First-principles data

intermetallic Fe₃Ni₂(100) [C2/m], film thickness 17.0 Å by DFT-PBEsol -> electronic DOS in a window of about ±0.2 eV centered on the Fermi energy 1.096 states/eV per atom, spin polarization near the Fermi level -50.76 %, largest local spin magnetic moment μ_spin 2.617 Bohr magnetons
delta-hafnium nitride(001), film thickness 13.5 Å by DFT (LDA) -> electronic DOS in a window of about ±0.2 eV centered on the Fermi energy 0.274 states/eV per atom